Computed values

| formula | space group | theory | remark | mixing energy relative to RuIr3Co2 and MoIr3Co2 in the C2/m structure [meV/atom] |
|---|---|---|---|---|
| MoRuIr6Co4 | P-1 | LDA | doubtful: it includes the strain energy of another functional's geometry | -18.48 |